Simulation summary

DFT (r2SCAN) run on MnAu4Al2 (I4/mmm), neutral Al vacancy, 28-atom supercell (remark: doubtful) finished: net spin magnetisation per cell = 0.242 μ_B
r2SCAN+D3(BJ)-ATM run on Ti2Mo2S7Te (P3m1), neutral S vacancy (site 4 of 7), 36-atom cell (remark: doubtful) finished: net spin magnetisation per cell = 2.364 μ_B
AK13 run on GeNO2 (Pm), neutral Ge vacancy (site 1 of 2), 32-atom supercell finished: net spin magnetisation per cell = 4 μ_B, highest spin moment of any atom = 0.892 μ_B
r2SCAN+D3(BJ)-ATM run on orthorhombic lanthanum yttriate (Pnma), Y-site Ba, x_Ba = 12.5% finished: net spin magnetisation per cell = 1 μ_B, highest spin moment of any atom = 0.587 μ_B
DFT (r2SCAN) run on CuTa2O6 (Immm), Al substituting for Cu (site 2 of 2), 1 in 4 finished: net spin magnetisation per cell = 2 μ_B, highest spin moment of any atom = 0.547 μ_B
DFT (PBEsol) run on SC16 gallium monoarsenide (Pa-3), Ga-site W, 1 of 16 replaced (remark: doubtful) finished: net spin magnetisation per cell = 0.481 μ_B, highest spin moment of any atom = 0.257 μ_B
DFT (r2SCAN) run on β-UNiO4, neutral O vacancy (next to 2 Ni and 1 U), 24-atom supercell finished: net spin magnetisation per cell = 9.999 μ_B, highest spin moment of any atom = 1.662 μ_B
r2SCAN+D3(BJ) run on Ti3SiO8 (P2/m), neutral Ti vacancy (site 1 of 2), 48-atom supercell (remark: doubtful: the moment doesn't fit the electron count, so bands are partly filled on this k-mesh) finished: net spin magnetisation per cell = 3.889 μ_B, highest spin moment of any atom = 0.735 μ_B